{"formula": "orthorhombic VOCl₂ (vanadium(IV) oxychloride)", "sg": "Imm2, orthorhombic", "xc": "r2SCAN+U+rVV10", "ρ_calc [g/cm³]": 3.07, "energy relative to competing phases [meV/atom]": -49, "measured": "VOCl2 (Immm): density = 2.88 g/cm³ (293 K, pycnometry)"}
{"formula": "tetragonal HoPt₄Au₂Tl", "sg": "I4/mmm, tetragonal", "xc": "vdW-DF3-opt2", "ρ_calc [g/cm³]": 18.30, "energy relative to competing phases [meV/atom]": 84, "density of states at the Fermi energy [per eV per atom]": 0.11}
{"formula": "RaHfBr6", "sg": "R-3", "xc": "r2SCAN+rVV10", "ρ_calc [g/cm³]": 5.19, "energy relative to competing phases [meV/atom]": 42, "cohesion energy [eV per atom]": 4.04}
{"formula": "Ca2CrOsO6", "sg": "R-3", "xc": "r2SCAN+rVV10", "ρ_calc [g/cm³]": 6.27, "energy relative to competing phases [meV/atom]": 19, "cohesion energy [eV per atom]": 5.86}
{"formula": "orthorhombic CuGaTe₂ (copper gallium ditelluride)", "sg": "Pna2₁, orthorhombic", "xc": "r2SCAN", "ρ_calc [g/cm³]": 5.90, "energy relative to competing phases [meV/atom]": 10, "cohesion energy [eV per atom]": 3.15, "measured": "CuGaTe2 (I-42d): cohesive energy = 3.239 eV per atom (heat of atomization); CuGaTe2 (chalcopyrite, I-42d): density = 5.99 g/cm³"}
{"formula": "tetragonal GdAg₄In₂", "sg": "I4/mmm, tetragonal", "xc": "r2SCAN", "ρ_calc [g/cm³]": 9.44, "energy relative to competing phases [meV/atom]": 66, "cohesion energy [eV per atom]": 3.09, "density of states at the Fermi energy [per eV per atom]": 0.34}
{"formula": "monoclinic KBiP₂S₆", "sg": "P2₁, monoclinic", "xc": "r2SCAN+rVV10", "ρ_calc [g/cm³]": 3.49, "energy relative to competing phases [meV/atom]": -24, "cohesion energy [eV per atom]": 3.54}
{"formula": "rhombohedral Ni₂RhTiO₆", "sg": "R3, rhombohedral", "xc": "r2SCAN", "ρ_calc [g/cm³]": 6.10, "energy relative to competing phases [meV/atom]": 35, "cohesion energy [eV per atom]": 5.37, "density of states at the Fermi energy [per eV per atom]": 0.30}
{"formula": "CsVOF3", "sg": "P4212", "xc": "r2SCAN+rVV10", "ρ_calc [g/cm³]": 4.51, "cohesion energy [eV per atom]": 4.97}
{"formula": "monoclinic Zr₉Be₈Si₄Te₃", "sg": "Cm, monoclinic", "xc": "r2SCAN", "ρ_calc [g/cm³]": 5.75, "energy relative to competing phases [meV/atom]": -25, "cohesion energy [eV per atom]": 5.22, "density of states at the Fermi energy [per eV per atom]": 0.34}
{"formula": "monoclinic Zr₂OSe₃", "sg": "P2₁/m, monoclinic", "xc": "r2SCAN+rVV10", "ρ_calc [g/cm³]": 5.98, "energy relative to competing phases [meV/atom]": 103, "cohesion energy [eV per atom]": 5.84}
{"formula": "trigonal PdCl₂ (palladium dichloride)", "sg": "P3̄m1, trigonal", "xc": "r2SCAN+rVV10", "ρ_calc [g/cm³]": 4.53, "energy relative to competing phases [meV/atom]": 68, "cohesion energy [eV per atom]": 3.00, "measured": "PdCl2 (phase not stated): cohesive energy = 2.83 eV per atom (heats of formation); PdCl2 (rhombic, Pnnm): density = 4 g/cm³"}
{"formula": "monoclinic CsTlF₄", "sg": "P2₁/c, monoclinic", "xc": "r2SCAN+rVV10", "ρ_calc [g/cm³]": 6.04, "energy relative to competing phases [meV/atom]": 12, "cohesion energy [eV per atom]": 3.55, "measured": "CsTlF4 (Pca21): density = 5.86 g/cm³ (X-ray)"}
{"formula": "monoclinic AgHgF₇", "sg": "C2/c, monoclinic", "xc": "PBE", "ρ_calc [g/cm³]": 3.90, "energy relative to competing phases [meV/atom]": -31, "cohesion energy [eV per atom]": 2.17}
{"formula": "trigonal Ti₂VB₄C", "sg": "P3m1, trigonal", "xc": "r2SCAN", "ρ_calc [g/cm³]": 4.78, "energy relative to competing phases [meV/atom]": 141, "cohesion energy [eV per atom]": 6.65, "density of states at the Fermi energy [per eV per atom]": 0.31}
{"formula": "hexagonal Ba₂FeMoO₆ (barium ferromolybdate)", "sg": "P6̄m2, hexagonal", "xc": "r2SCAN", "ρ_calc [g/cm³]": 6.15, "energy relative to competing phases [meV/atom]": 79, "cohesion energy [eV per atom]": 5.64, "density of states at the Fermi energy [per eV per atom]": 0.24}
{"formula": "BePO3F", "sg": "R3", "xc": "r2SCAN", "ρ_calc [g/cm³]": 1.70, "energy relative to competing phases [meV/atom]": 32, "cohesion energy [eV per atom]": 5.48}
{"formula": "Hf2WRe3", "sg": "Ama2", "xc": "r2SCAN", "ρ_calc [g/cm³]": 17.52, "energy relative to competing phases [meV/atom]": -10, "cohesion energy [eV per atom]": 7.61, "density of states at the Fermi energy [per eV per atom]": 0.79}
{"formula": "orthorhombic Bi₂O₂S (bismuth oxysulphide)", "sg": "Pnnm, orthorhombic", "xc": "PBE", "ρ_calc [g/cm³]": 8.56, "cohesion energy [eV per atom]": 3.81}
{"formula": "tetragonal UOSe (uranium oxide selenide)", "sg": "P4/nmm, tetragonal", "xc": "r2SCAN+rVV10", "ρ_calc [g/cm³]": 10.36, "cohesion energy [eV per atom]": 6.56, "density of states at the Fermi energy [per eV per atom]": 0.19, "measured": "density = 10.4 g/cm³ (tetragonal)"}
{"formula": "rhombohedral Cs₂CoAl₂O₅", "sg": "R3̄m, rhombohedral", "xc": "r2SCAN+U", "ρ_calc [g/cm³]": 3.35, "energy relative to competing phases [meV/atom]": 168}
{"formula": "tetragonal ThIrSi₃", "sg": "I4mm, tetragonal", "xc": "r2SCAN", "ρ_calc [g/cm³]": 9.54, "energy relative to competing phases [meV/atom]": -16, "cohesion energy [eV per atom]": 6.27, "density of states at the Fermi energy [per eV per atom]": 0.35}
{"formula": "trigonal Fe₂Ga₇N₉", "sg": "P31m, trigonal", "xc": "r2SCAN+rVV10", "ρ_calc [g/cm³]": 5.93, "energy relative to competing phases [meV/atom]": 37, "cohesion energy [eV per atom]": 4.68}
{"formula": "rhombohedral Na₄CrSe₂Br₃", "sg": "R3̄m, rhombohedral", "xc": "r2SCAN+rVV10", "ρ_calc [g/cm³]": 3.92, "energy relative to competing phases [meV/atom]": 31, "cohesion energy [eV per atom]": 3.30}